At the r²SCAN level, an In atom (bonded to 6 O; to 5 O without the defect; 2.80 Å from the defect) at interstitial H (charge -1; as a hydroxyl; nearest metals Ga at 2.4 Å, Ga at 2.5 Å, Zn at 2.5 Å, Ga at 2.8 Å and In at 2.8 Å) in a-InGaZnO4 cooled at a rate of 3 × 10¹² K/s (remark: not checked against measurements; a learned potential made the glass; the structure isn't a minimum in HSE06; metals trap two of the electrons, and in HSE06 such forms are almost never as stable as charge +1; includes a lasting rearrangement of the glass; without the cell's charged background, about 0.2 eV higher per unit of positive charge; with the core hole its sign may differ) shows an initial-state In 1s binding-energy shift (relative to its element's mean in the defect-free film) of -0.18 eV and an initial-state In 1s binding-energy shift (relative to the same atom without the defect) of -0.45 eV.